Simulation summary

Calculations on boron-site magnesium (Mg_B) in c-boron nitride (defect charge +1, total spin 1, approximate point group C3v) with r²SCAN on HSE06 geometries (remark: probably depends on the cell's size) yield a net spin on all the B atoms of -0.04 electrons, a net spin on all the Mg atoms of 0.04 electrons and a net spin on all the N atoms of 2.01 electrons.

Calculations on the boron-boron pair (B_Si–B_Si) in 3C-carborundum (3C polytype, charge state -1, S = 1/2, approximately Cs symmetry) with HSE06 yield a net spin on all the B atoms of 0.05 electrons, a net spin on all the C atoms of 0.89 electrons and a net spin on all the Si atoms of 0.07 electrons.